Calculated properties

gaseous MeNHNH2, name: methylhydrazine
functional: G0W0@ωB97X-D3(BJ)//ωB97X-D3(BJ)
BE of occupied level 7 (levels counted from the highest, degeneracies grouped): 17.4 eV

gaseous CI3, name: triiodomethyl radical
functional: G0W0@ωB97X-D3(BJ)//ωB97X-D3(BJ)
remark: not checked against measurements
BE of occupied level 7 (levels counted from the highest, degeneracies grouped): 13.6 eV
BE of occupied level 8 (levels counted from the highest, degeneracies grouped): 17.3 eV
BE of occupied level 9 (levels counted from the highest, degeneracies grouped): 18.0 eV
BE of occupied level 10 (levels counted from the highest, degeneracies grouped): 21.8 eV
BE of occupied level 11 (levels counted from the highest, degeneracies grouped): 24.2 eV
BE of occupied level 12 (levels counted from the highest, degeneracies grouped): 24.7 eV

gaseous Al(OEt)2, name: diethoxoaluminium
functional: G0W0@ωB97X-D3(BJ)//ωB97X-D3(BJ)
remark: not checked against measurements
BE of occupied level 7 (levels counted from the highest, degeneracies grouped): 14.4 eV
BE of occupied level 8 (levels counted from the highest, degeneracies grouped): 14.6 eV
BE of occupied level 9 (levels counted from the highest, degeneracies grouped): 15.8 eV
BE of occupied level 10 (levels counted from the highest, degeneracies grouped): 16.2 eV
BE of occupied level 11 (levels counted from the highest, degeneracies grouped): 16.6 eV
BE of occupied level 12 (levels counted from the highest, degeneracies grouped): 16.7 eV

gaseous WF5(NiPr2), name: (diisopropylamido)pentafluorotungsten
functional: G0W0@ωB97X-D3(BJ)//ωB97X-D3(BJ)
remark: not checked against measurements
BE of occupied level 7 (levels counted from the highest, degeneracies grouped): 13.8 eV
BE of occupied level 8 (levels counted from the highest, degeneracies grouped): 13.8 eV
BE of occupied level 9 (levels counted from the highest, degeneracies grouped): 14.1 eV
BE of occupied level 10 (levels counted from the highest, degeneracies grouped): 14.2 eV
BE of occupied level 11 (levels counted from the highest, degeneracies grouped): 14.2 eV
BE of occupied level 12 (levels counted from the highest, degeneracies grouped): 14.8 eV

gaseous MoO2ClBr, name: bromochlorodioxomolybdenum
functional: G0W0@ωB97X-D3(BJ)//ωB97X-D3(BJ)
remark: not checked against measurements
BE of occupied level 7 (levels counted from the highest, degeneracies grouped): 14.4 eV
BE of occupied level 8 (levels counted from the highest, degeneracies grouped): 14.9 eV
BE of occupied level 9 (levels counted from the highest, degeneracies grouped): 15.0 eV
BE of occupied level 10 (levels counted from the highest, degeneracies grouped): 15.4 eV
BE of occupied level 11 (levels counted from the highest, degeneracies grouped): 15.7 eV
BE of occupied level 12 (levels counted from the highest, degeneracies grouped): 24.8 eV

gaseous SiBr(OMe)3, name: bromotrimethoxysilane
functional: G0W0@ωB97X-D3(BJ)//ωB97X-D3(BJ)
BE of occupied level 7 (levels counted from the highest, degeneracies grouped): 15.4 eV
BE of occupied level 8 (levels counted from the highest, degeneracies grouped): 15.6 eV
BE of occupied level 9 (levels counted from the highest, degeneracies grouped): 16.0 eV
BE of occupied level 10 (levels counted from the highest, degeneracies grouped): 16.2 eV
BE of occupied level 11 (levels counted from the highest, degeneracies grouped): 16.9 eV
BE of occupied level 12 (levels counted from the highest, degeneracies grouped): 18.3 eV

gaseous SiEt(NMe2)3, name: tris(dimethylamino)(ethyl)silane
functional: G0W0@ωB97X-D3(BJ)//ωB97X-D3(BJ)
BE of occupied level 7 (levels counted from the highest, degeneracies grouped): 12.3 eV
BE of occupied level 8 (levels counted from the highest, degeneracies grouped): 12.7 eV
BE of occupied level 9 (levels counted from the highest, degeneracies grouped): 13.0 eV
BE of occupied level 10 (levels counted from the highest, degeneracies grouped): 13.6 eV
BE of occupied level 11 (levels counted from the highest, degeneracies grouped): 14.4 eV
BE of occupied level 12 (levels counted from the highest, degeneracies grouped): 14.6 eV

gaseous HfCp(OH)3, name: (cyclopentadienyl)trihydroxohafnium
functional: G0W0@ωB97X-D3(BJ)//ωB97X-D3(BJ)
remark: not checked against measurements
BE of occupied level 7 (levels counted from the highest, degeneracies grouped): 14.0 eV
BE of occupied level 8 (levels counted from the highest, degeneracies grouped): 16.2 eV
BE of occupied level 9 (levels counted from the highest, degeneracies grouped): 17.8 eV
BE of occupied level 10 (levels counted from the highest, degeneracies grouped): 18.3 eV
BE of occupied level 11 (levels counted from the highest, degeneracies grouped): 22.8 eV
BE of occupied level 12 (levels counted from the highest, degeneracies grouped): 27.3 eV

gaseous CClBrI, name: bromochloroiodomethyl radical
functional: G0W0@ωB97X-D3(BJ)//ωB97X-D3(BJ)
remark: not checked against measurements
BE of occupied level 7 (levels counted from the highest, degeneracies grouped): 13.5 eV
BE of occupied level 8 (levels counted from the highest, degeneracies grouped): 14.6 eV
BE of occupied level 9 (levels counted from the highest, degeneracies grouped): 15.0 eV
BE of occupied level 10 (levels counted from the highest, degeneracies grouped): 15.4 eV
BE of occupied level 11 (levels counted from the highest, degeneracies grouped): 18.7 eV
BE of occupied level 12 (levels counted from the highest, degeneracies grouped): 19.3 eV

gaseous ScBr3, name: scandium tribromide
functional: G0W0@ωB97X-D3(BJ)//ωB97X-D3(BJ)
remark: not checked against measurements
BE of occupied level 7 (levels counted from the highest, degeneracies grouped): 24.0 eV

gaseous MnEt(CO)4, name: tetracarbonyl(ethyl)manganese
functional: G0W0@ωB97X-D3(BJ)//ωB97X-D3(BJ)
remark: not checked against measurements
BE of occupied level 7 (levels counted from the highest, degeneracies grouped): 14.0 eV
BE of occupied level 8 (levels counted from the highest, degeneracies grouped): 14.5 eV
BE of occupied level 9 (levels counted from the highest, degeneracies grouped): 14.5 eV
BE of occupied level 10 (levels counted from the highest, degeneracies grouped): 14.8 eV
BE of occupied level 11 (levels counted from the highest, degeneracies grouped): 15.5 eV
BE of occupied level 12 (levels counted from the highest, degeneracies grouped): 15.5 eV

gaseous La(SiMe3)Cl2, name: dichloro(trimethylsilyl)lanthanum
functional: G0W0@ωB97X-D3(BJ)//ωB97X-D3(BJ)
remark: not checked against measurements
BE of occupied level 7 (levels counted from the highest, degeneracies grouped): 13.9 eV
BE of occupied level 8 (levels counted from the highest, degeneracies grouped): 14.3 eV
BE of occupied level 9 (levels counted from the highest, degeneracies grouped): 15.1 eV
BE of occupied level 10 (levels counted from the highest, degeneracies grouped): 15.4 eV
BE of occupied level 11 (levels counted from the highest, degeneracies grouped): 15.7 eV
BE of occupied level 12 (levels counted from the highest, degeneracies grouped): 22.3 eV

gaseous MoO2H, name: hydridodioxomolybdenum
functional: G0W0@ωB97X-D3(BJ)//ωB97X-D3(BJ)
remark: not checked against measurements
BE of occupied level 7 (levels counted from the highest, degeneracies grouped): 13.6 eV
BE of occupied level 8 (levels counted from the highest, degeneracies grouped): 13.9 eV
BE of occupied level 9 (levels counted from the highest, degeneracies grouped): 14.4 eV
BE of occupied level 10 (levels counted from the highest, degeneracies grouped): 14.7 eV
BE of occupied level 11 (levels counted from the highest, degeneracies grouped): 28.3 eV